the gas-phase dissociation Mo(CO)5(NMe3) → Mo(CO)5 + NMe3 was studied in r2SCAN-D4//ωB97X-D3(BJ) (remark: not checked against measurements), where its energy required to break the bond at T = 0 K equals 1.32 eV.

the gas-phase dissociation Pt(C2Me2)(CO)2 → Pt(C2Me2)(CO) + CO (C2Me2: 2-butyne) was studied in PBE0-D3(BJ)//ωB97X-D3(BJ) (remark: not checked against measurements), where its energy required to break the bond at T = 0 K equals 1.54 eV.

Within r2SCAN-D4//ωB97X-D3(BJ), the gas-phase dissociation Ti(CH2tBu)Cl3 → Ti(CH2tBu)Cl2 + Cl (remark: not checked against measurements) is found to have an energy required to break the bond at T = 0 K of 4.53 eV.

the gas-phase dissociation CrCp(NH2) → Cr(NH2) + Cp was studied in B2GP-PLYP-D3(BJ)//ωB97X-D3(BJ) (remark: not checked against measurements), where its energy required to break the bond at T = 0 K equals 3.61 eV.

Within ωB97M-V//ωB97X-D3(BJ), the gas-phase dissociation Ti(C5Me5)H3 → TiH3 + C5Me5 (remark: not checked against measurements) is found to have an energy required to break the bond at T = 0 K of 3.79 eV.

Within B2GP-PLYP-D3(BJ)//ωB97X-D3(BJ), the gas-phase dissociation CoCp(CO)(NMe3) → CoCp(NMe3) + CO (remark: not checked against measurements; a ground state's spin is unsure; spin-contaminated) is found to have an energy required to break the bond at T = 0 K of 0.56 eV.

Within PBE0-D3(BJ)//ωB97X-D3(BJ), the gas-phase dissociation WCl5(NEt2) → WCl4(NEt2) + Cl (remark: not checked against measurements) is found to have an energy required to break the bond at T = 0 K of 2.21 eV.

the gas-phase dissociation Cr(CO)5(NCMe) → Cr(CO)5 + MeCN (NCMe: acetonitrile) was studied in r2SCAN-D4//ωB97X-D3(BJ) (remark: not checked against measurements), where its energy required to break the bond at T = 0 K equals 1.39 eV.

Within B2GP-PLYP-D3(BJ)//ωB97X-D3(BJ), the gas-phase dissociation In(OH)(Me-amd)2 → In(Me-amd)2 + OH (Me-amd: N,N'-dimethylacetamidinato) (remark: not checked against measurements) is found to have an energy required to break the bond at T = 0 K of 3.93 eV.

Within CCSD(T)//ωB97X-D3(BJ), the gas-phase dissociation Mo(NtBu)(NH2) → Mo(NtBu) + NH2 (remark: not checked against measurements; a ground state's spin is unsure; spin-contaminated) is found to have an energy required to break the bond at T = 0 K of 3.93 eV.

Within PBE0-D3(BJ)//ωB97X-D3(BJ), gas-phase removal of the pyridine ligand from Co(CO)₂(NO)(py) to give bare Co(CO)₂(NO) (py: pyridine) (remark: not checked against measurements) is found to have an energy required to break the bond at T = 0 K of 1.12 eV.

the gas-phase dissociation HfCl3(hmds) → HfCl2(hmds) + Cl (hmds: bis(trimethylsilyl)amido) was studied in r2SCAN-D4//ωB97X-D3(BJ) (remark: not checked against measurements), where its energy required to break the bond at T = 0 K equals 5.23 eV.

the gas-phase dissociation Ni(CO)2(N2) → Ni(CO)(N2) + CO was studied in CCSD(T)//ωB97X-D3(BJ) (remark: not checked against measurements; some of this molecule's thresholds have a large triples correction), where its energy required to break the bond at T = 0 K equals 1.36 eV.

Within CCSD(T)//ωB97X-D3(BJ), the reaction Ni(C₂H₄)(CO)₂(g) → Ni(C₂H₄)(CO)(g) + CO(g) (remark: not checked against measurements; some of this molecule's thresholds have a large triples correction) is found to have an energy required to break the bond at T = 0 K of 1.64 eV.

Within PBE0-D3(BJ)//ωB97X-D3(BJ), the gas-phase dissociation PMe2(OiPr) → PMe2 + OiPr (remark: not checked against measurements) is found to have an energy required to break the bond at T = 0 K of 3.46 eV.

the gas-phase dissociation PtMe3(NH2) → PtMe2(NH2) + CH3 was studied in r2SCAN-D4//ωB97X-D3(BJ) (remark: not checked against measurements), where its energy required to break the bond at T = 0 K equals 1.83 eV.

the gas-phase dissociation GaMe3(thf) → GaMe2(thf) + CH3 (thf: tetrahydrofuran) was studied in r2SCAN-D4//ωB97X-D3(BJ) (remark: not checked against measurements), where its energy required to break the bond at T = 0 K equals 3.13 eV.

the gas-phase dissociation SeH(NEt2) → SeH + NEt2 was studied in B2GP-PLYP-D3(BJ)//ωB97X-D3(BJ) (remark: not checked against measurements), where its energy required to break the bond at T = 0 K equals 1.98 eV.

Within ωB97M-V//ωB97X-D3(BJ), the gas-phase dissociation ZrPh(OMe)3 → ZrPh(OMe)2 + OCH3 (remark: not checked against measurements) is found to have an energy required to break the bond at T = 0 K of 5.04 eV.

the gas-phase dissociation Y(NEtMe)2(OH) → Y(NEtMe)(OH) + NEtMe was studied in ωB97M-V//ωB97X-D3(BJ) (remark: not checked against measurements), where its energy required to break the bond at T = 0 K equals 3.53 eV.

the gas-phase dissociation LaCl₃(thf) → LaCl₂(thf) + Cl (thf: tetrahydrofuran) was studied in PBE0-D3(BJ)//ωB97X-D3(BJ) (remark: not checked against measurements), where its energy required to break the bond at T = 0 K equals 5.53 eV.

the gas-phase dissociation La(NH2)(NEtMe)2 → La(NH2)(NEtMe) + NEtMe was studied in ωB97M-V//ωB97X-D3(BJ) (remark: not checked against measurements), where its energy required to break the bond at T = 0 K equals 3.50 eV.

Within ωB97M-V//ωB97X-D3(BJ), loss of the hmds ligand from gas-phase GeF(hmds) to give GeF (hmds: bis(trimethylsilyl)amido) (remark: not checked against measurements) is found to have an energy required to break the bond at T = 0 K of 4.04 eV.

the gas-phase dissociation V(NtBu)I3 → V(NtBu)I2 + I was studied in ωB97M-V//ωB97X-D3(BJ) (remark: not checked against measurements; far from the other functionals; the double hybrid and the other functionals disagree), where its energy required to break the bond at T = 0 K equals 1.82 eV.